DFT results

cubic Ni (space group Fm-3m), in tension along [111], other stresses relaxed; RPBE; true tensile stress σ at ε = 1% 2.85 GPa; true tensile stress σ at ε = 2.5% 6.89 GPa; true tensile stress σ at ε = 5% 12.9 GPa; true tensile stress σ at ε = 7.5% 17.8 GPa; true tensile stress σ at ε = 10% 21.8 GPa; true tensile stress σ at ε = 12.5% 24.9 GPa